Relaxed structures from a DFT study of interstitial O near the interface of amorphous HfO2 on amorphous In2O3

They can include metastable forms and reference structures, such as a clean host or a free molecule. Learned potentials proposed many of the starting structures, and made any amorphous part.

A periodic cell (Hf80In104O317, charge +1, net moment 1 μB), relaxed in HSE06:
501
Lattice="11 11 0 -11 11 0 0 0 26.2338" pbc="T T T"
O -0.132 20.497 0.013
O -0.117 9.51 0.053
Hf 5.423 5.599 0.241
Hf 7.7 8.146 0.244
O -1.496 7.194 0.335
Hf -3.291 8.137 0.255
O -5.215 9.477 0.289
O 5.813 9.507 0.269
O -1.486 18.177 0.287
O -0.059 4.527 0.44
Hf -5.463 5.534 0.36
O -0.011 15.565 0.4
O 3.724 6.541 0.529
O 3.848 17.492 0.525
In 9.812 11.217 0.636
In -1.166 11.256 0.629
O -9.96 11.839 0.559
O 1.055 11.875 0.581
In 1.779 16.701 0.594
O 7.732 11.841 0.737
O -3.262 11.857 0.736
In 1.684 5.709 0.792
O 2.684 3.684 0.975
O 2.707 14.701 0.992
O -8.249 9.718 1.102
O 2.756 9.746 1.132
In 0.752 2.858 1.369
In -6.75 8.328 1.406
In 4.257 8.352 1.427
In -5.268 11.378 1.389
In 5.72 11.38 1.39
In 0.76 13.923 1.424
O -4.519 7.168 1.648
O 6.369 7.235 1.603
O -7.217 12.309 1.587
O 3.782 12.321 1.608
O 8.645 9.318 1.708
O -2.372 9.356 1.713
O -1.104 1.947 1.903
O -1.093 12.98 1.905
In -0.28 19.328 1.91
In -0.325 8.389 1.952
In -3.05 13.874 2.009
In 7.953 13.875 2.042
O -5.501 15.691 2.022
O 5.56 15.646 2.134
O 1.5 18.247 2.074
O 1.452 7.337 2.177
In -8.88 11.175 2.454
In 2.109 11.19 2.472
O -4.889 13.082 2.6
O 6.123 13.051 2.625
In -6.803 14.12 2.667
In 4.197 14.104 2.705
O 1.028 4.831 2.882
O -2.733 15.758 2.918
O 0.996 15.766 2.905
O -2.714 4.742 2.989
O 0.181 10.231 3.119
O 0.223 21.17 3.066
O 5.619 10.24 3.237
O -5.349 10.256 3.237
O 1.358 1.984 3.267
O 1.355 12.979 3.297
In -4.426 5.935 3.445
O -6.816 7.611 3.381
O 4.173 7.614 3.408
In -3.533 9.236 3.382
In 7.443 9.238 3.357
In -4.47 16.927 3.369
In -0.843 5.357 3.616
In -0.866 16.324 3.595
O -0.917 18.428 3.75
In 2.344 6.517 3.85
O -0.992 7.456 3.766
In 2.338 17.476 3.796
In -0.707 1.475 3.93
In -0.721 12.444 3.932
O -2.753 13.048 4.082
O 8.261 13.049 4.109
O 3.488 4.54 4.16
O 3.479 15.537 4.175
O 7.212 7.556 4.416
O -3.83 7.593 4.491
O -8.334 10.588 4.5
O 2.654 10.606 4.53
In -4.658 12 4.542
In 1.583 3.642 4.639
In 6.342 12.004 4.559
O -6.637 13.045 4.625
O 4.362 13.044 4.65
O -0.548 3.462 4.734
In 1.57 14.625 4.661
O -0.572 14.433 4.776
In -6.795 9.08 4.873
In 4.19 9.103 4.879
O 7.869 10.474 4.949
O -3.101 10.488 4.961
In 0.789 20.606 5.035
In 0.78 9.632 5.074
O 2.227 19.064 5.304
O -4.581 5.032 5.415
O 2.215 8.094 5.355
O -4.59 16.026 5.359
In -2.679 3.594 5.549
In -2.696 14.581 5.537
O 1.292 5.606 5.585
O 1.289 16.597 5.581
In -2.031 18.513 5.609
O -0.301 0.484 5.683
O -1.756 5.497 5.69
In -2.045 7.524 5.651
O -0.302 11.499 5.719
O -1.778 16.482 5.655
In -6.206 14.754 5.789
In 4.793 14.759 5.806
O -5.911 10.712 6.142
In -7.787 11.909 6.101
In 3.204 11.912 6.146
O 5.073 10.723 6.165
O -4.308 13.41 6.21
O 6.695 13.415 6.217
O 1.823 2.565 6.409
O 1.819 13.555 6.431
O -0.653 19.906 6.445
O -0.652 8.907 6.476
O -6.367 7.938 6.641
O 4.635 7.949 6.628
In -1.997 10.56 6.681
In 8.99 10.557 6.656
In -0.222 4.97 7.038
In 2.63 6.753 7.024
In -0.237 15.945 6.988
In 2.615 17.737 6.993
In -4.981 6.351 7.149
In 6.03 6.358 7.096
O 7.6 7.853 7.148
O 4.194 5.234 7.213
O -3.411 7.87 7.191
O 4.174 16.233 7.229
O -1.34 3.127 7.419
O -6.78 13.365 7.438
In 0.348 1.58 7.524
O 4.217 13.384 7.451
O -1.344 14.121 7.457
O -9.099 10.912 7.569
O 1.89 10.916 7.641
In 0.34 12.591 7.554
In -4.994 12.364 7.835
In -5.246 9.332 7.857
In 5.72 9.369 7.857
In 6.003 12.386 7.851
O -3.577 10.771 8.075
O 7.403 10.777 8.052
O 1.55 16.001 8.15
O 1.588 5.044 8.152
O -0.91 6.453 8.349
O -0.941 17.422 8.299
O -0.852 11.098 8.417
O 10.134 11.099 8.381
In 2.963 3.606 8.521
O 1.65 18.679 8.548
O -3.712 5.157 8.598
O 1.691 7.703 8.599
In 0.396 9.286 8.623
In 2.97 14.62 8.55
O -3.728 16.149 8.591
In 0.371 20.281 8.574
O -6.245 10.935 8.959
O 4.697 10.986 8.986
In -2.724 7.172 9.089
O -5.041 7.667 9.122
O 5.947 7.684 9.065
In -2.734 18.168 9.059
In -2.275 3.493 9.34
O 1.545 2.141 9.353
O 1.522 13.168 9.389
In -2.284 14.498 9.36
In -8.293 11.311 9.538
In 2.663 11.339 9.628
O -4.355 13.364 9.566
O 6.624 13.395 9.573
In 0.711 6.072 9.746
O -1.418 8.86 9.709
In 0.661 17.063 9.692
O -1.432 19.86 9.692
O -0.511 4.33 9.959
In -2.335 10.795 10.008
In 8.643 10.803 10.007
O -0.566 15.372 10.057
In -4.97 15.45 10.137
O 4.042 4.15 10.168
O 4.064 15.18 10.177
In 6.051 15.479 10.161
O -9.581 9.942 10.376
O 1.384 9.973 10.507
O -1.68 1.803 10.607
O -1.661 12.797 10.646
O -4.25 9.977 10.847
O 6.684 10.041 10.788
In -5.315 11.769 10.799
In 5.6 11.845 10.809
In 0.409 2.895 11.091
In 5.673 7.999 11.087
In 0.392 13.902 11.115
O -3.058 7.288 11.186
In -5.326 7.974 11.171
O -3.088 18.293 11.154
O -3.16 4.249 11.291
O -7.287 11.995 11.257
O -3.204 15.231 11.313
O 3.571 18.397 11.285
O 3.569 7.467 11.353
O 3.634 12.081 11.357
O 0.435 18.13 11.434
O 1.66 4.811 11.503
O 0.463 7.194 11.476
O 1.672 15.722 11.572
O -5.258 5.871 11.73
O 5.707 5.893 11.653
In -1.307 8.267 11.819
In -1.332 19.26 11.809
In 1.972 19.574 11.825
In 3.645 5.404 11.92
In 1.999 8.618 11.976
In 3.66 16.375 11.955
O -1.919 10.271 12.097
O 8.994 10.272 12.092
In -2.693 13.579 12.442
In 8.309 13.575 12.409
O -4.245 12.179 12.492
O 6.715 12.231 12.464
In -3.314 5.843 12.715
In -3.387 16.856 12.711
O 1.167 1.801 12.753
O -0.768 3.699 12.841
O 1.009 12.598 12.758
In -7.776 13.085 12.91
O -0.752 14.653 12.897
In 0.2 16.496 12.938
In 0.244 5.536 12.969
O 5.78 8.717 13.059
In 3.106 13.133 13.074
O -6.572 14.687 13.093
O 4.435 14.662 13.137
O -5.191 8.688 13.178
In -3.796 10.243 13.212
In 7.103 10.297 13.151
In -0.416 11.024 13.279
O 0.176 19.985 13.286
O -1.497 6.789 13.412
O 0.219 9.069 13.393
O -1.548 17.748 13.388
O -7.925 9.056 13.518
O 3.099 9.039 13.74
In 10.182 10.751 13.728
O -1.697 12.541 14.018
O 9.315 12.603 14.006
O 3.932 6.039 14.137
O 7.232 14.448 14.179
O -3.787 14.529 14.189
O 3.999 17.053 14.163
O 1.441 4.191 14.3
O 1.586 14.918 14.275
Hf 0.191 2.674 14.511
O -4.476 17.087 14.49
O -4.236 5.993 14.559
Hf 4.636 7.962 14.595
O 3.716 11.921 14.647
O -7.297 11.962 14.566
Hf 0.137 13.636 14.641
O 0.826 6.647 14.7
Hf -6.524 8.069 14.68
O -2.356 9.206 14.713
O 8.817 9.349 14.656
In -8.778 10.429 14.747
Hf -5.651 15.311 14.789
Hf 5.432 15.326 14.789
O 0.766 17.396 14.753
O 0.543 0.575 15.101
Hf -0.648 8.007 15.121
In 2.31 10.392 15.061
O -4.081 11.354 15.146
O 6.953 11.358 15.106
O 0.56 11.478 15.152
Hf -0.579 18.924 15.152
Hf 2.388 5.583 15.529
Hf 2.437 16.459 15.517
O 6.301 8.453 15.619
Hf -3.063 13.212 15.597
Hf 8.021 13.201 15.618
O -1.283 3.59 15.669
O -1.314 14.602 15.683
O 1.1 19.905 15.729
O 3.561 3.912 15.928
O -4.948 8.358 15.869
O 3.628 14.831 15.93
O 1.232 8.722 15.972
O -7.221 9.758 16.075
O 4.141 9.805 16.142
O -1.76 6.524 16.236
Hf -6.092 11.615 16.198
Hf 5.055 11.796 16.234
O -5.126 13.592 16.235
O -1.88 17.428 16.209
O 3.301 7.305 16.276
O 5.959 13.658 16.252
O 3.27 18.194 16.274
Hf -3.863 6.844 16.42
Hf -3.885 17.821 16.429
O 0.967 2.476 16.545
Hf 8.048 9.995 16.515
Hf -2.899 10.119 16.48
O 9.217 11.722 16.562
O -1.827 11.848 16.583
O 0.909 13.391 16.62
O -5.283 5.359 16.69
O -5.308 16.346 16.684
O -0.878 9.409 16.851
O -1.155 19.978 16.941
Hf -1.588 4.736 17.27
Hf -1.645 15.702 17.311
Hf 2.279 19.579 17.323
Hf 0.131 0.87 17.409
O 1.679 5.092 17.354
Hf 0.12 11.697 17.423
O 1.774 16.027 17.37
O -2.939 3.234 17.478
O 4.153 9.453 17.538
O -4.755 10.699 17.455
O 6.406 10.932 17.497
O -2.995 14.204 17.474
Hf 2.564 3.197 17.636
O -7.373 12.135 17.615
O 3.647 12.197 17.586
Hf 2.598 14.086 17.645
O -3.132 8.389 17.707
Hf 2.38 8.293 17.807
O 7.419 8.34 17.753
O 1.571 10.286 17.868
O -9.638 10.39 17.978
Hf -4.775 14.98 17.997
Hf 6.272 15.019 18.016
O 0.743 18.448 18.107
O -3.331 5.635 18.232
O 0.51 7.43 18.223
O -3.384 16.599 18.259
O -6.599 14.397 18.558
O 4.435 14.44 18.559
O -0.41 4.419 18.795
Hf -1.132 8.611 18.796
O 8.514 10.221 18.836
O -2.518 10.385 18.792
O -0.379 15.435 18.77
O 1.517 1.73 18.942
O 1.507 12.614 18.95
Hf -0.907 19.596 18.946
O -0.922 1.544 19.034
O -0.89 12.519 19.038
O -7.81 9.053 19.142
Hf -4.43 9.669 19.11
Hf 6.489 9.68 19.086
O 2.984 6.585 19.247
Hf 1.245 16.804 19.33
Hf 1.105 5.802 19.416
O -5.137 7.831 19.355
Hf -8.08 11.15 19.381
Hf 2.942 11.122 19.382
O 2.164 3.965 19.633
O 5.719 7.897 19.629
O 2.142 14.857 19.617
O 3.168 17.258 19.608
O 2.951 9.053 19.681
O -1.94 7.198 19.932
O -6.025 10.685 19.931
O 4.956 10.805 19.87
O -1.98 18.226 19.87
Hf 0.257 13.906 20.119
O -4.888 15.456 20.067
O 6.152 15.483 20.088
Hf 0.236 2.909 20.156
Hf -3.839 6.401 20.245
O -0.494 9.835 20.238
Hf -3.89 17.421 20.23
O -0.472 20.961 20.345
Hf 8.932 11.542 20.417
Hf -2.036 11.57 20.429
Hf -6.967 7.694 20.498
Hf -6.882 14.585 20.533
Hf 4.101 14.658 20.527
O -3.777 12.766 20.596
O 7.219 12.792 20.617
O 0.436 18.488 20.572
Hf 3.958 7.536 20.674
O 0.55 7.345 20.768
O -7.332 12.65 20.796
O 3.65 12.702 20.805
O -3.779 10.205 21.046
O 7.156 10.233 21.033
O 0.303 15.928 21.147
O 0.264 4.862 21.197
O -9.042 10.723 21.215
O -1.387 2.426 21.344
O -2.563 5.12 21.311
O 1.872 10.794 21.286
O -1.398 13.461 21.319
O -2.588 16.143 21.275
O -5.51 6.703 21.508
Hf 5.619 11.775 21.526
O 5.463 6.516 21.621
Hf -5.325 11.723 21.563
Hf 0.897 9.067 21.767
Hf -3.535 14.47 21.824
Hf 7.439 14.482 21.848
Hf -1.113 17.54 21.826
Hf 0.853 20.101 21.775
O 3.252 4.771 21.9
Hf -1.096 6.519 21.906
O 1.126 2.452 21.977
O -3.175 7.566 22.041
O 1.088 13.477 22.003
O 3.198 15.701 21.972
O -3.213 18.576 21.987
O 2.759 19.053 22.026
O -5.599 13.822 22.127
O 5.377 13.846 22.138
O 2.795 7.963 22.228
O -1.645 11.095 22.368
O 9.274 11.107 22.383
O -0.958 8.505 22.674
O -6.73 10.912 22.742
O 4.266 10.917 22.731
O -1.007 19.512 22.651
Hf -8.494 12.055 22.809
Hf 2.49 12.073 22.827
Hf -2.926 9.537 22.903
Hf 8.003 9.547 22.884
Hf 1.343 4.429 23.012
Hf 1.311 15.45 22.993
O -4.563 4.79 23.187
O -4.487 15.727 23.238
O 0.631 17.471 23.159
Hf -0.762 1.741 23.278
O 0.621 6.385 23.27
Hf -0.752 12.768 23.279
Hf 6.571 6.748 23.436
Hf -4.531 6.808 23.404
O -4.21 11.295 23.487
O 6.781 11.283 23.533
O -2.768 13.704 23.471
O 8.224 13.764 23.519
O -4.834 8.837 23.645
O 6.142 8.786 23.647
Hf -6.533 15.402 23.594
Hf 4.418 15.413 23.629
O -10.167 11.559 23.789
O -7.958 13.821 23.758
O 3.002 13.836 23.832
O 1.137 20.018 23.846
O 1.151 8.986 23.904
O 0.842 11.597 23.864
O -1.815 17.266 23.892
O -0.202 3.599 24.003
O -1.794 6.246 23.957
O -0.257 14.658 23.977
O 4.541 17.453 23.961
Hf 2.599 18.312 24.015
O 4.674 6.383 24.191
Hf 2.632 7.268 24.185
O 2.573 5.189 24.425
Hf 5.03 10.293 24.55
O 2.488 16.238 24.469
Hf -5.971 10.291 24.552
Hf -0.535 7.842 24.744
Hf -0.554 18.869 24.699
O -2.427 8.986 24.818
O 8.546 8.984 24.802
O -7.508 8.936 24.91
O -7.855 11.465 24.871
O 3.172 11.455 24.872
O 3.51 8.934 24.99
O -1.623 12.079 25.004
O 9.38 12.09 25.018
Hf 7.452 12.738 25.109
Hf -3.537 12.75 25.096
In -1.576 4.655 25.291
In -1.583 15.732 25.317
O -4.142 6.573 25.435
Hf -9.235 10.137 25.547
O -6.019 14.883 25.5
O 4.975 14.925 25.526
O -4.046 17.513 25.471
Hf 1.765 10.17 25.558
O -5.49 12.117 25.57
O 5.498 12.145 25.584
O 1.238 18.314 25.591
O 1.208 7.238 25.673
In -7.421 13.271 25.865
In 3.565 13.271 25.885
O -3.07 14.518 26.146
O -3.12 3.539 26.185

A periodic cell (Hf80In104O317), relaxed in HSE06:
501
Lattice="11 11 0 -11 11 0 0 0 26.2338" pbc="T T T"
O -0.127 9.493 0.026
O -0.128 20.499 0.035
Hf -3.283 8.119 0.244
Hf -5.437 5.512 0.349
O -1.483 7.166 0.304
Hf 7.709 8.122 0.255
O -5.212 9.46 0.294
O 5.778 9.463 0.307
Hf -5.45 16.51 0.349
O -1.487 18.179 0.319
O -0.015 4.54 0.411
O -0.015 15.534 0.397
O 3.853 6.456 0.537
O 3.862 17.456 0.53
In 1.779 5.676 0.598
In -1.174 11.226 0.646
In 9.824 11.23 0.647
O -9.952 11.853 0.575
O 1.038 11.85 0.576
In 1.78 16.67 0.579
O -3.268 11.844 0.744
O 7.729 11.847 0.753
O 2.709 3.67 0.998
O 2.706 14.67 0.996
O -8.264 9.705 1.112
O 2.738 9.711 1.106
In 0.756 2.897 1.425
In -6.766 8.311 1.37
In 4.22 8.307 1.388
In -5.274 11.35 1.402
In 5.72 11.349 1.413
In 0.75 13.894 1.417
O -4.492 7.131 1.63
O 6.488 7.134 1.633
O -7.218 12.286 1.61
O 3.775 12.288 1.618
O -2.354 9.334 1.697
O 8.633 9.336 1.71
O -1.099 1.958 1.917
In -0.276 8.319 1.909
O -1.106 12.958 1.924
In -0.285 19.327 1.917
In -3.062 13.857 2.036
In 7.944 13.858 2.048
O 1.503 7.231 2.079
O -5.431 15.617 2.122
O 5.578 15.62 2.121
O 1.483 18.214 2.069
In -8.894 11.166 2.457
In 2.101 11.161 2.457
O -4.884 13.026 2.632
O 6.114 13.032 2.632
In -6.804 14.083 2.7
In 4.206 14.085 2.695
O 1.012 4.752 2.899
O 0.987 15.728 2.887
O -2.705 4.718 3
O -2.709 15.726 2.965
O 0.223 10.144 3.072
O 0.212 21.164 3.078
O 1.356 1.959 3.297
O -5.354 10.222 3.251
O 5.64 10.231 3.272
O 1.338 12.95 3.296
In -4.416 5.917 3.434
O -6.807 7.603 3.353
O 4.192 7.6 3.372
In -3.52 9.227 3.362
In 7.473 9.232 3.379
In -4.421 16.919 3.429
In -0.832 5.326 3.628
In -0.845 16.337 3.601
O -0.94 7.427 3.747
In 2.354 6.461 3.795
In 2.362 17.469 3.772
O -0.939 18.44 3.758
In -0.715 1.455 3.944
In -0.723 12.479 3.957
O 8.251 13.026 4.109
O -2.75 13.055 4.114
O 3.491 15.537 4.149
O 3.485 4.53 4.172
O -3.796 7.577 4.462
O 7.2 7.574 4.465
O -8.335 10.586 4.509
O 2.666 10.581 4.519
In -4.661 11.981 4.569
In 6.337 11.988 4.57
O -6.645 13.041 4.645
O 4.35 13.043 4.647
In 1.596 14.613 4.634
In 1.576 3.618 4.662
O -0.562 3.43 4.772
In -6.785 9.087 4.84
O -0.55 14.448 4.833
In 4.206 9.081 4.86
O -3.095 10.479 4.942
In 0.791 9.59 5.037
O 7.88 10.467 4.976
In 0.786 20.602 5.045
O 2.231 8.049 5.298
O 2.232 19.064 5.274
O -4.584 5.028 5.402
O -4.588 16.024 5.4
In -2.688 3.581 5.545
In -2.721 14.597 5.544
O 1.296 16.6 5.537
O 1.271 5.589 5.573
In -2.026 7.507 5.631
O -1.792 16.489 5.633
In -2.033 18.516 5.649
O -0.301 0.471 5.7
O -1.76 5.483 5.686
O -0.301 11.465 5.69
In -6.213 14.751 5.807
In 4.792 14.756 5.802
O -5.909 10.719 6.138
In -7.79 11.896 6.121
In 3.198 11.901 6.134
O 5.077 10.73 6.177
O -4.32 13.411 6.22
O 6.684 13.411 6.213
O 1.822 2.544 6.423
O 1.812 13.543 6.401
O -0.636 8.887 6.452
O -0.653 19.905 6.463
O -6.359 7.951 6.61
O 4.629 7.959 6.637
In -2 10.529 6.666
In 8.985 10.558 6.685
In -0.231 15.905 6.913
In -0.232 4.941 7.036
In 2.607 6.732 6.994
In 2.621 17.742 6.951
In -4.977 6.364 7.13
In 6.01 6.367 7.125
O 4.186 5.24 7.216
O -3.393 7.886 7.167
O 7.581 7.858 7.172
O 4.165 16.248 7.196
O -1.359 3.101 7.416
O 4.202 13.39 7.447
In 0.341 1.58 7.542
In 0.332 12.576 7.517
O -6.785 13.37 7.45
O -1.354 14.127 7.472
O -9.11 10.9 7.591
O 1.889 10.912 7.616
In 5.988 12.381 7.844
In -5.254 9.345 7.852
In 5.694 9.373 7.884
In -4.993 12.383 7.861
O 1.589 5.021 8.136
O -3.584 10.78 8.051
O 7.391 10.769 8.087
O 1.532 15.99 8.105
O -1.01 17.37 8.246
O -0.91 6.423 8.346
O -0.859 11.09 8.388
O 10.122 11.105 8.402
In 2.968 3.603 8.549
O 1.615 18.684 8.48
O -3.703 5.173 8.552
O 1.677 7.682 8.566
In 0.397 9.275 8.597
In 2.964 14.631 8.553
O -3.752 16.157 8.619
In 0.387 20.326 8.569
O -6.264 10.946 8.953
O 4.685 11.004 8.995
In -2.717 7.172 9.068
O -5.051 7.665 9.089
O 5.954 7.71 9.118
In -2.767 18.17 9.075
In -2.27 3.462 9.337
O 1.492 13.172 9.332
O 1.555 2.132 9.364
In -2.262 14.56 9.368
O 6.613 13.419 9.546
In -8.293 11.316 9.57
In 2.651 11.359 9.609
O -4.377 13.371 9.597
In 0.613 17.1 9.582
In 0.71 6.038 9.735
O -1.417 8.859 9.682
O -1.439 19.866 9.698
O -0.478 4.263 9.917
In -2.349 10.792 9.981
In 8.596 10.794 10.043
O 4.095 15.249 10.119
O -0.549 15.418 10.142
In 6.08 15.52 10.131
O 4.04 4.167 10.19
In -4.975 15.447 10.181
O -9.569 9.921 10.38
O 1.399 9.956 10.441
O -1.716 1.757 10.608
O -1.67 12.817 10.606
O -4.272 9.983 10.787
O 6.608 10.097 10.848
In -5.336 11.769 10.813
In 5.54 11.945 10.811
In 0.448 2.898 11.125
In 0.369 13.816 11.073
O -3.131 4.266 11.246
O -3.064 7.294 11.158
In -5.298 7.993 11.15
In 5.652 7.992 11.162
O -3.091 18.288 11.175
O -7.414 7.412 11.269
O 3.569 7.41 11.251
O -7.299 12.015 11.288
O 3.572 12.22 11.311
O -3.185 15.245 11.313
O 0.446 7.164 11.441
O 0.473 18.087 11.368
O 1.659 4.805 11.521
O 1.774 15.55 11.595
O -5.231 5.896 11.709
O 5.723 5.881 11.726
In -1.314 8.262 11.805
In -1.314 19.24 11.771
In 1.988 19.565 11.846
In 1.993 8.566 11.873
In 3.698 16.398 11.928
In 3.644 5.403 11.964
O -1.96 10.277 12.054
O 8.91 10.201 12.186
In -2.711 13.576 12.426
In 8.336 13.597 12.391
O -4.254 12.176 12.493
O 6.675 12.327 12.453
In -3.305 5.841 12.721
O 0.94 12.537 12.711
In -3.374 16.846 12.747
O 1.167 1.773 12.765
O -0.76 3.679 12.822
In 0.237 16.413 12.76
O -0.752 14.619 12.885
In 0.221 5.519 12.994
In -7.789 13.099 12.968
In 3.009 13.313 13.047
In 6.98 10.384 13.105
O -6.579 14.703 13.127
O 4.492 14.713 13.099
O -5.191 8.722 13.157
O 5.787 8.704 13.16
In -3.788 10.257 13.236
O 0.18 19.947 13.211
O 0.199 9.061 13.292
In -0.504 10.996 13.311
O -1.485 17.7 13.338
O -1.504 6.787 13.385
O -7.93 9.034 13.558
O 3.093 8.974 13.591
In 10.142 10.69 13.786
O -1.756 12.543 14.008
O 9.31 12.588 13.981
O 7.265 14.555 14.113
O 3.994 6.083 14.195
O -3.799 14.567 14.171
O 1.68 14.786 14.249
O 4.026 17.069 14.16
O 1.468 4.121 14.289
Hf 0.186 2.631 14.549
O 3.676 12.018 14.536
O 0.892 17.308 14.531
O -4.258 6.05 14.554
O -7.318 11.947 14.602
Hf 0.131 13.621 14.607
O -4.315 17.151 14.594
O 0.788 6.567 14.733
Hf -6.476 8.085 14.694
O -2.268 9.31 14.687
Hf 4.542 8.083 14.756
In -8.777 10.393 14.825
In 2.281 10.444 14.788
Hf 5.446 15.344 14.766
Hf -5.633 15.366 14.82
O 9.031 9.25 14.93
Hf -0.482 18.748 14.983
Hf -0.541 8.083 15.129
O 6.986 11.36 15.091
O -10.474 11.511 15.095
O 0.523 11.553 15.121
O -4.107 11.361 15.15
Hf 2.383 5.536 15.53
Hf 2.486 16.455 15.49
O -1.276 3.651 15.624
Hf -3.071 13.219 15.589
Hf 7.976 13.269 15.562
O -1.317 14.609 15.64
O 6.517 8.681 15.662
O 1.07 19.769 15.725
O -4.845 8.422 15.831
O 1.183 8.942 15.758
O 3.59 3.895 15.927
O 3.644 14.855 15.941
O 3.92 9.805 15.993
O -7.17 9.728 16.074
Hf -6.067 11.618 16.2
Hf 4.948 11.654 16.155
O -5.097 13.595 16.248
O 5.938 13.627 16.196
O -1.664 17.458 16.241
O -1.756 6.559 16.265
O 3.225 7.238 16.299
O 3.301 18.19 16.28
Hf -3.834 6.854 16.429
O 0.964 2.41 16.541
Hf -2.916 10.095 16.49
Hf -3.764 17.812 16.491
O 5.622 8.07 16.636
Hf 8.192 10.165 16.611
O -1.866 11.852 16.583
O 9.18 11.955 16.551
O 0.876 13.443 16.63
O -5.281 5.377 16.678
O -5.218 16.312 16.701
O -0.955 9.419 16.929
Hf -1.577 4.749 17.251
Hf -1.57 15.673 17.297
O 1.739 16.058 17.336
O -0.811 20.817 17.309
Hf 0.103 0.731 17.449
O -2.96 3.281 17.43
O 1.713 5.059 17.376
Hf 2.226 8.543 17.414
O 6.258 10.723 17.429
Hf 0.079 11.751 17.398
Hf 2.274 19.543 17.356
O -4.752 10.703 17.479
O -2.949 14.2 17.473
Hf 2.567 3.124 17.627
O -7.284 12.203 17.647
O 3.657 12.168 17.579
Hf 2.584 14.117 17.64
O 8.012 8.379 17.737
O -3.166 8.388 17.756
O -9.319 10.466 17.792
O 1.51 10.422 17.944
Hf -4.737 14.958 18.011
Hf 6.247 15.012 17.977
O 0.639 7.498 18.142
O 0.661 18.492 18.134
O -3.352 5.637 18.236
O -3.294 16.604 18.232
O 4.421 14.416 18.557
O -6.597 14.482 18.553
O -0.399 4.439 18.784
Hf -1.102 8.628 18.824
O -2.522 10.387 18.831
O -0.364 15.431 18.798
O 8.333 10.475 18.883
Hf -1 19.606 18.905
O 1.503 1.663 18.954
O 1.528 12.687 18.961
O -0.911 1.533 19.077
Hf -4.423 9.668 19.128
Hf 6.503 9.709 19.127
O -0.891 12.536 19.051
O -7.829 9.025 19.186
O 3.239 9.06 19.183
Hf 1.195 5.814 19.368
O -5.161 7.84 19.39
O 5.89 7.843 19.445
Hf -8.05 11.148 19.358
Hf 2.927 11.17 19.381
Hf 1.218 16.825 19.355
O 2.129 3.888 19.631
O 3.124 6.296 19.563
O 2.15 14.903 19.619
O 3.144 17.278 19.579
O -1.962 7.203 19.92
O -6.025 10.701 19.927
O 4.973 10.802 19.897
O -1.967 18.186 19.965
Hf 0.239 2.918 20.134
Hf 0.265 13.915 20.137
O -4.837 15.452 20.084
O 6.142 15.465 20.071
Hf -3.855 6.39 20.215
O -0.514 9.886 20.272
Hf -3.846 17.391 20.254
O -0.528 20.919 20.321
Hf -2.043 11.583 20.447
Hf -6.98 7.678 20.516
Hf 4.026 7.663 20.519
Hf 8.923 11.6 20.464
Hf -6.904 14.654 20.521
Hf 4.108 14.664 20.524
O -3.781 12.786 20.624
O 0.468 18.457 20.617
O 0.491 7.412 20.653
O 7.206 12.803 20.654
O -7.316 12.692 20.785
O 3.658 12.709 20.823
O -3.803 10.228 21.069
O 7.126 10.219 21.11
O 0.283 4.896 21.178
O -9.057 10.73 21.211
O 1.936 10.731 21.212
O 0.307 15.912 21.17
O -2.573 5.129 21.302
O -1.383 13.447 21.349
O -2.56 16.113 21.332
O -1.402 2.468 21.368
O -5.526 6.646 21.506
O 5.461 6.622 21.525
Hf -5.36 11.759 21.547
Hf 5.633 11.777 21.57
Hf 0.844 9.08 21.744
Hf -1.098 6.522 21.85
Hf 0.85 20.095 21.767
Hf -3.562 14.481 21.858
Hf 7.445 14.495 21.866
Hf -1.095 17.522 21.858
O 1.104 2.456 21.991
O 3.202 4.698 21.977
O -3.201 7.571 22.03
O 2.781 8.059 22.047
O 1.111 13.461 21.997
O 3.206 15.701 21.981
O -3.212 18.558 22.054
O 2.773 19.066 22.05
O -5.622 13.842 22.151
O 5.377 13.859 22.163
O -1.669 11.096 22.394
O 9.291 11.108 22.416
O -0.99 8.499 22.658
O -6.734 10.929 22.744
O 4.261 10.915 22.748
O -0.996 19.502 22.67
Hf -8.512 12.062 22.808
Hf 2.496 12.065 22.815
Hf -2.955 9.537 22.898
Hf 8.025 9.538 22.909
Hf 1.325 4.431 23.006
Hf 1.332 15.439 23.004
O -4.547 4.789 23.213
O 0.678 6.448 23.179
O -4.549 15.775 23.218
O 0.694 17.46 23.159
Hf -0.763 1.759 23.296
Hf -0.753 12.758 23.289
Hf -4.555 6.811 23.382
Hf 6.438 6.801 23.402
O -4.214 11.307 23.528
O -2.773 13.75 23.521
O 8.216 13.764 23.537
O -4.856 8.839 23.639
O 6.773 11.309 23.56
Hf -6.572 15.386 23.629
Hf 4.433 15.393 23.631
O 6.138 8.828 23.668
O 1.139 9.01 23.84
O -10.168 11.568 23.811
O 0.839 11.573 23.82
O -7.99 13.806 23.82
O 3.014 13.809 23.826
O -1.73 6.238 23.933
O -1.715 17.243 23.946
O 1.139 20.016 23.852
O -0.225 3.622 24.002
O 4.533 6.427 23.989
Hf 2.595 7.293 24.02
O -0.225 14.627 23.989
O 4.534 17.437 23.965
Hf 2.596 18.298 24.02
O 2.496 5.204 24.493
O 2.497 16.21 24.498
Hf -5.983 10.298 24.553
Hf 5.014 10.297 24.568
Hf -0.539 7.849 24.707
Hf -0.546 18.861 24.718
O -2.433 8.98 24.811
O 8.56 8.986 24.826
O -7.506 8.921 24.932
O 3.488 8.919 24.929
O -7.852 11.444 24.877
O 3.15 11.445 24.881
O -1.619 12.096 25.03
O 9.377 12.109 25.041
Hf -3.548 12.733 25.108
Hf 7.445 12.741 25.122
In -1.577 4.678 25.313
In -1.579 15.67 25.304
O -4.129 6.565 25.411
O -4.121 17.551 25.424
Hf -9.239 10.131 25.548
Hf 1.757 10.127 25.538
O -6.022 14.89 25.527
O 4.985 14.896 25.527
O 1.246 7.305 25.609
O -5.505 12.116 25.598
O 5.489 12.124 25.616
O 1.242 18.306 25.606
In -7.439 13.248 25.888
In 3.564 13.25 25.891
O -3.127 3.56 26.199
O -3.124 14.545 26.183
